Simulation summary

MnP-type NiSi (Pnma), at 300 K
functional: r2SCAN
frequency ω at which the normalized cumulative κL reaches 50%: 96 cm^-1
frequency ω at which the normalized cumulative κL reaches 90%: 185 cm^-1

YCuO3 (#62), at 600 K
functional: r2SCAN
frequency ω at which the normalized cumulative κL reaches 50%: 80 cm^-1
frequency ω at which the normalized cumulative κL reaches 90%: 257 cm^-1

half-Heusler ThRhSb, at 600 K
functional: r²SCAN+rVV10
frequency ω at which the normalized cumulative κL reaches 50%: 63 cm^-1
frequency ω at which the normalized cumulative κL reaches 90%: 116 cm^-1

Na2Zn(PO4)(OH) (#14), at 300 K
functional: r2SCAN
frequency ω at which the normalized cumulative κL reaches 50%: 43 cm^-1
frequency ω at which the normalized cumulative κL reaches 90%: 149 cm^-1

CaLa2PdO6 (#14), at 300 K
functional: r2SCAN
frequency ω at which the normalized cumulative κL reaches 50%: 49 cm^-1
frequency ω at which the normalized cumulative κL reaches 90%: 149 cm^-1

SrCaFe(PO4)2 (#2), at 600 K
functional: r²SCAN+U
frequency ω at which the normalized cumulative κL reaches 50%: 53 cm^-1
frequency ω at which the normalized cumulative κL reaches 90%: 201 cm^-1

AgHg2GaS4 (I-42m), at 300 K
functional: r2SCAN
frequency ω at which the normalized cumulative κL reaches 50%: 29 cm^-1
frequency ω at which the normalized cumulative κL reaches 90%: 216 cm^-1

RbEuO2 (#166), at 600 K
functional: r2SCAN
frequency ω at which the normalized cumulative κL reaches 50%: 76 cm^-1
frequency ω at which the normalized cumulative κL reaches 90%: 156 cm^-1

NiSi(BO3)2 (#148), at 300 K
functional: r²SCAN+U
frequency ω at which the normalized cumulative κL reaches 50%: 128 cm^-1
frequency ω at which the normalized cumulative κL reaches 90%: 327 cm^-1

InGeF7 (P21), at 600 K
functional: r2SCAN
frequency ω at which the normalized cumulative κL reaches 50%: 61 cm^-1
frequency ω at which the normalized cumulative κL reaches 90%: 516 cm^-1

TbMoO4F (#14), at 300 K
functional: r2SCAN
frequency ω at which the normalized cumulative κL reaches 50%: 44 cm^-1
frequency ω at which the normalized cumulative κL reaches 90%: 214 cm^-1

ordered Hf0.25Zr0.75O2 (#2), at 600 K
functional: r2SCAN
frequency ω at which the normalized cumulative κL reaches 50%: 79 cm^-1
frequency ω at which the normalized cumulative κL reaches 90%: 386 cm^-1

Ca3Pd2 (#148), at 600 K
functional: r2SCAN
frequency ω at which the normalized cumulative κL reaches 50%: 33 cm^-1
frequency ω at which the normalized cumulative κL reaches 90%: 86 cm^-1

Cd2Si2As3P (#5), at 300 K
functional: r2SCAN
frequency ω at which the normalized cumulative κL reaches 50%: 31 cm^-1
frequency ω at which the normalized cumulative κL reaches 90%: 73 cm^-1

betaII-lithium orthovanadate, at 600 K
functional: r2SCAN
frequency ω at which the normalized cumulative κL reaches 50%: 93 cm^-1
frequency ω at which the normalized cumulative κL reaches 90%: 230 cm^-1

Cd3TeS2 (#43), at 300 K
functional: r²SCAN+rVV10
frequency ω at which the normalized cumulative κL reaches 50%: 22 cm^-1
frequency ω at which the normalized cumulative κL reaches 90%: 72 cm^-1

Co4SnS8 (F-43m), at 300 K
functional: r2SCAN
frequency ω at which the normalized cumulative κL reaches 50%: 58 cm^-1
frequency ω at which the normalized cumulative κL reaches 90%: 123 cm^-1

Zr2N2S (#194), at 300 K
functional: r2SCAN
frequency ω at which the normalized cumulative κL reaches 50%: 104 cm^-1
frequency ω at which the normalized cumulative κL reaches 90%: 228 cm^-1

Ga2GeO4 (#40), at 600 K
functional: r2SCAN
frequency ω at which the normalized cumulative κL reaches 50%: 49 cm^-1
frequency ω at which the normalized cumulative κL reaches 90%: 153 cm^-1

MgGaVO4 (#91), at 300 K
functional: r²SCAN+U
frequency ω at which the normalized cumulative κL reaches 50%: 84 cm^-1
frequency ω at which the normalized cumulative κL reaches 90%: 161 cm^-1

titanium oxyfluoride (#20), at 600 K
functional: r²SCAN+rVV10
frequency ω at which the normalized cumulative κL reaches 50%: 77 cm^-1
frequency ω at which the normalized cumulative κL reaches 90%: 728 cm^-1

gallium arsenate (#20), at 300 K
functional: r2SCAN
frequency ω at which the normalized cumulative κL reaches 50%: 47 cm^-1
frequency ω at which the normalized cumulative κL reaches 90%: 129 cm^-1

Ga2Se2S (Imm2), at 300 K
functional: r²SCAN+rVV10
frequency ω at which the normalized cumulative κL reaches 50%: 52 cm^-1
frequency ω at which the normalized cumulative κL reaches 90%: 97 cm^-1

YSc(BO3)2 (R-3), at 300 K
functional: r2SCAN
frequency ω at which the normalized cumulative κL reaches 50%: 84 cm^-1
frequency ω at which the normalized cumulative κL reaches 90%: 217 cm^-1

CaGa2As2 (P63/mmc), at 300 K
functional: r2SCAN
frequency ω at which the normalized cumulative κL reaches 50%: 68 cm^-1
frequency ω at which the normalized cumulative κL reaches 90%: 146 cm^-1

NaYMgWO6 (#4), at 300 K
functional: r2SCAN
frequency ω at which the normalized cumulative κL reaches 50%: 59 cm^-1
frequency ω at which the normalized cumulative κL reaches 90%: 135 cm^-1

Ho6WO12 (R-3), at 600 K
functional: r2SCAN
frequency ω at which the normalized cumulative κL reaches 50%: 53 cm^-1
frequency ω at which the normalized cumulative κL reaches 90%: 191 cm^-1

CuZnW2O8 (#1), at 300 K
functional: r2SCAN
frequency ω at which the normalized cumulative κL reaches 50%: 58 cm^-1
frequency ω at which the normalized cumulative κL reaches 90%: 271 cm^-1

KBa4Sb3O (#140), at 300 K
functional: r²SCAN+rVV10
frequency ω at which the normalized cumulative κL reaches 50%: 31 cm^-1
frequency ω at which the normalized cumulative κL reaches 90%: 106 cm^-1

SnSi2S6 (#15), at 600 K
functional: r2SCAN
frequency ω at which the normalized cumulative κL reaches 50%: 35 cm^-1
frequency ω at which the normalized cumulative κL reaches 90%: 122 cm^-1

silicon monotelluride (#36), at 600 K
functional: r²SCAN+rVV10
frequency ω at which the normalized cumulative κL reaches 50%: 57 cm^-1
frequency ω at which the normalized cumulative κL reaches 90%: 222 cm^-1

Zn4InGaO7 (#194), at 300 K
functional: r2SCAN
frequency ω at which the normalized cumulative κL reaches 50%: 81 cm^-1
frequency ω at which the normalized cumulative κL reaches 90%: 166 cm^-1